Calculated properties

C dangling bond (backed by three Si) near the interface of nitrided SiO2 on 4H-SiC(11-20), 0.8 Å into the 4H-SiC from interface 1 by HISS (remark: one site in one model; one charge is only metastable; the same calculation in HSE06 failed its lab check) => transition level above valence band of 4H-SiC (+1/0) -0.36 eV